Simulation summary

Q: What does rev-vdW-DF2 give for LaYRu$_{2}$Ge$_{2}$Si$_{4}$ in Amm2, no. 38 (remark: doubtful: it includes the strain energy of another functional's geometry)?
A: The LaRuGeSi$_{2}$–YRuGeSi$_{2}$ mixing energy (I4mm endmembers as reference) is 2.735 meV atom⁻¹.